First-principles data

With dielectric-dependent PBE0, we obtain for amorphous SrTiO3 on AlGaAs2 (remark: a learned potential made the glass; this method failed its lab check) a theoretical insulator gap of 5.748 eV.
Calculations on 4H-SiC covered by a-Mg$_{0.9}$Al$_{0.1}$O$_{0.64}$N$_{0.27}$ with dielectric-dependent PBE0 (remark: a learned potential made the glass) yield a theoretical insulator gap of 3.573 eV.
With dielectric-dependent PBE0, we obtain for GaN covered by a-Al$_{0.9}$Mg$_{0.1}$O$_{1.45}$ (remark: a learned potential made the glass) a theoretical insulator gap of 7.085 eV.
With dielectric-dependent PBE0, we obtain for amorphous Sc0.6Si0.4O1.7 on 4H-SiC (remark: a learned potential made the glass) a theoretical insulator gap of 7.045 eV.
Calculations on amorphous Ta0.7Si0.3O2.35 on 4H-SiC with dielectric-dependent PBE0 (remark: a learned potential made the glass) yield a theoretical insulator gap of 6.187 eV.
Calculations on 4H-SiC covered by a-Hf$_{0.9}$Ca$_{0.1}$O$_{1.16}$N$_{0.5}$ with dielectric-dependent PBE0 (remark: a learned potential made the glass) yield a theoretical insulator gap of 4.238 eV.
Calculations on GaN covered by a-Al$_{0.5}$La$_{0.5}$O$_{1.29}$N$_{0.14}$ with dielectric-dependent PBE0 (remark: a learned potential made the glass) yield a theoretical insulator gap of 5.157 eV.
With dielectric-dependent PBE0, we obtain for amorphous Zn0.9Hf0.1O1.1 on 4H-SiC (remark: a learned potential made the glass) a theoretical insulator gap of 3.379 eV.
Calculations on amorphous B0.5Si0.5O0.39N0.91 on InGaAs2 with dielectric-dependent PBE0 (remark: a learned potential made the glass; this method failed its lab check) yield a theoretical insulator gap of 6.220 eV.
With dielectric-dependent PBE0, we obtain for WS$_{2}$ monolayer covered by a-Nb$_{0.8}$Ti$_{0.2}$O$_{2.4}$ (remark: a learned potential made the glass; this method failed its lab check) a theoretical insulator gap of 5.295 eV.
Calculations on Si covered by a-B$_{0.7}$Al$_{0.3}$O$_{1.5}$ with dielectric-dependent PBE0 (remark: a learned potential made the glass; this method failed its lab check) yield a theoretical insulator gap of 9.244 eV.
Calculations on GaN covered by a-La$_{0.6}$Zn$_{0.4}$O$_{1.3}$ with dielectric-dependent PBE0 (remark: a learned potential made the glass) yield a theoretical insulator gap of 4.547 eV.
Calculations on 4H-SiC covered by a-Zn$_{0.9}$Si$_{0.1}$O$_{1.1}$ with dielectric-dependent PBE0 (remark: a learned potential made the glass) yield a theoretical insulator gap of 3.747 eV.
With dielectric-dependent PBE0, we obtain for Si$_{3}$Ge covered by a-TbO$_{1.29}$N$_{0.14}$ (remark: a learned potential made the glass; this method failed its lab check; 4f levels left out) a theoretical insulator gap of 4.132 eV.
Calculations on amorphous B0.6Hf0.4O1.7 on monolayer MoTe2 with dielectric-dependent PBE0 (remark: a learned potential made the glass; this method failed its lab check) yield a theoretical insulator gap of 7.887 eV.
Calculations on amorphous Ga0.9Sc0.1O1.5 on 4H-SiC with dielectric-dependent PBE0 (remark: a learned potential made the glass) yield a theoretical insulator gap of 4.867 eV.